Computed values

With revPBE, we obtain for a (010)-cut slab of Ga2AlP3 (~12 Å slab cut parallel to the {110} planes of the cubic parent structure) a VBM depth below vacuum of 5.44 eV.
With PET-MAD-S 1.6 (machine-learned potential), we obtain for Ga7AlSb3As5 in Pm an average volume per atom of 25.0 Å3/atom.
With DFT-LDA, we obtain for a neutral vacant Ta site (VTa) in TiTaAl4 in Amm2 (36-site supercell, all Δμ = 0 relative to the elemental phases) an E_form of 1.11 eV.
With revPBE+D3(BJ), we obtain for a (11-20) slab of In2GaAl2P5 in R3m (8.0 Å thick film) a VBM depth below vacuum of 5.57 eV.
With DFT (PBEsol), we obtain for the (001) surface of MoCr2Ge6 in C222 (20.0 Å film) (remark: doubtful: it includes the strain energy of another functional's geometry) a surface formation energy of 1.40 J m⁻².
Calculations on a sheet of HfSn3S8 in C2/m (2 layers) with PBE+D3(BJ) yield an E_vac − E_CBM of 5.76 eV.
With DFT (PBEsol), we obtain for GaAlSb2 in Cm a density of states within about 0.2 eV of the Fermi energy of 0.399 states/eV per atom.
Calculations on ZnCd3Te4 in P-43m with LDA (VWN) (remark: doubtful: it includes the strain energy of another functional's geometry) yield an E_mix (ref. CdTe and ZnTe, both F-43m) of 6.599 meV atom⁻¹.
Calculations on the (010) surface of PdNiSi in Amm2 (11.2 Å film) with r2SCAN meta-GGA yield a calculated E_gap of 0.00 eV.
Calculations on the (010) surface of PtNiSi2 in Pmc21 (11.6 Å film) with DFT (PBEsol) yield a surface formation energy of 2.32 J m⁻².
With revTPSS, we obtain for Zr substituting for Nb (ZrNb) (next to 3 C and 3 N) in TaNb2CN2 in P3m1 (1 out of 8) a density of states within about 0.4 eV of the Fermi energy of 0.438 states/eV per atom.
With DFT (PBE), we obtain for WMo3N2 in Imm2 (remark: doubtful: it includes the strain energy of another functional's geometry) a ΔHf of -0.24 eV/atom.
Calculations on a neutral vacant Si site (VSi) (site 1 of 2) in SnSi3O8 in Immm (supercell of 48 atoms) with DFT (PBEsol) (remark: doubtful: the moment doesn't fit the electron count, so bands are partly filled on this k-mesh) yield a net spin magnetisation per cell of 2.888 μ_B and a maximum site-projected spin moment of 0.334 μ_B.
As measured, SnSe2 (P-3m1) has a band gap of 1.0 eV (n-type). With HSE06@PBE, we obtain for CdI2-type stannic selenide a calculated E_gap of 0.92 eV.
With r2SCAN+D3(BJ), we obtain for Nb substituting for W (NbW) in WMoSe3Te in P3m1 (1 out of 4) a ΔE_sub of -1.01 eV.
Calculations on a (0001) slab of phenacite-type trigermanium tetranitride (7.8 Å thick film) with r2SCAN meta-GGA yield a VBM depth below vacuum of 6.19 eV.
Calculations on Si5GeC6 in P31m with DFT (PBEsol) yield an average volume per atom of 11.1 Å3/atom.
Calculations on CuIn2O4 in I41/amd with r2SCAN meta-GGA yield a density of states within about 0.4 eV of the Fermi energy of 0.441 states/eV per atom, a degree of spin polarisation around EF of -96.63 % and a maximum site-projected spin moment of 0.643 μ_B.
Calculations on B substituting for Si (BSi) (site 4 of 5) in SnSi5 in P-3m1 (1 out of 30) with PET-OMat-S (machine-learned potential) yield a ΔE_sub of 0.18 eV.
With DFT (PBEsol), we obtain for a (11-20) slab of rhombohedral nickel monoselenide (4.9 Å thick film) a density of states within about 0.2 eV of the Fermi energy of 0.720 states/eV per atom.
Calculations on a (10-10) slab of Cd3Se2Te in P63mc (11.4 Å thick film) with r2SCAN meta-GGA yield an E_vac − E_CBM of 4.28 eV.
With DFT (PBEsol), we obtain for the (001) surface of IrO2 in P42/mnm (4.7 Å film) a surface formation energy of 2.92 J m⁻².
Calculations on a (11-20) slab of Al2NP in P3m1 (5.2 Å thick film) with HSE06 hybrid DFT yield a VBM depth below vacuum of 5.89 eV.
Calculations on CuAu-ordered InGaP2 in P-4m2 with PET-OMat-S (machine-learned potential) yield an average volume per atom of 23.6 Å3/atom.